Calculated properties

crystal & system & theory & remark & vanadium character of the conduction band edge [%] & CBM spin splitting (minority − majority) [eV] \\
\hline
4H-SiC:V (P63mc, [V] = 1.3×10²¹ cm⁻³, 2.78% of C sites) & periodic array of neutral dopants, hexagonal site beside 4 Si, at the undoped r2SCAN lattice, site symmetry m, no SOC & r2SCAN & not checked against measurements; another form is close in energy, and other methods may prefer it & 10 & -0.002 \\